formula  space group  system  theory  remark  electron affinity χ [eV]
SnSiSSe3  -  two-dimensional crystal  PBEsol  doubtful  5.71
ordered In0.5Ga0.5Se  R3m, No. 160  two-dimensional crystal, 2-layer  r2SCAN  doubtful  4.68